DFT results

compound  space group  case  method  remark  result
NiGe  -  thin film exposing the (100) face, about 8 Å thick  DFT-r2SCAN  -  average DOS within approximately ±0.2 eV of the Fermi level 0.547 states/eV per atom
Sr2AgAuBi2  P-6m2  -  DFT-PBE  -  length of lattice vector a 4.921 Å; cell parameter along the c axis 8.818 Å; density ρ 8.063 g/cm^3; mean distance to the closest neighbouring atom 3.092 Å; min. internuclear distance 2.841 Å
ScSbS3  -  sheet  DFT-PBEsol  doubtful  CBM depth below vacuum 5.24 eV
TaW3Si8  Fmmm  As substituting for Si (next to 5 Si, 1 Ta and 4 W), 1 in 16  DFT-PBE  -  length of lattice vector a 6.510 Å; unit-cell parameter b 6.502 Å; cell parameter along the c axis 15.91 Å; ⟨d⟩ from the doped site to its 10 NNs 2.683 Å; volumetric strain based on volume per atom 0.801 %